DFT results

crystal & symmetry & case & expt. & functional & formation energy [eV/atom] \\
\hline
HgSnBi2 & Pmmn & - & - & r2SCAN+rVV10 & 0.10 \\
Ag32O15N16TeS8 & P1 & - & - & r2SCANh & 0.00 \\
Rh7In3Sn6 & P-31m & - & - & r²SCAN & -0.41 \\
Zn6BiIO12 & R-3 & - & - & r2SCAN+rVV10 & -1.25 \\
GaLiRbCsAs2 & Cmce & - & - & HSE06+D3 & -0.70 \\
barium bismuth oxide (Ba3Bi2O) & Cmcm & - & - & r2SCAN+rVV10 & -1.66 \\
Zr15Hf5O37S & P1 & - & - & r2SCANh & -3.60 \\
RbK6Mo3O13 & P-1 & - & - & r2SCAN+U & -2.07 \\
ZnAlSbTe & P2221 & - & - & r²SCAN & -0.38 \\
platinum silver tin hydride (Pt6Ag2Sn8H) & P-1 & without spin polarization & - & r²SCAN & -0.36 \\
CuSe (copper(II) selenide) & P63mc & - & CuSe (P63/mmc): formation enthalpy = -39.5 kJ/mol (298 K) & r²SCAN & -0.18 \\
BaC2 & P42/mnm & - & BaC2 (I4/mmm): formation enthalpy = -0.26 eV/atom (298 K) & r²SCAN & -0.03 \\
CuK17C18O18N18 & C2 & - & - & r²SCAN & -1.09 \\
iron telluride (Fe5Te4) & I4/m & - & - & r²SCAN & -0.07 \\
Mg2CuLiRb2Te4 & C222 & - & - & r2SCAN+rVV10 & -1.04 \\
La4SiTe3 & Pm-3m & - & - & r2SCAN+rVV10 & -1.60 \\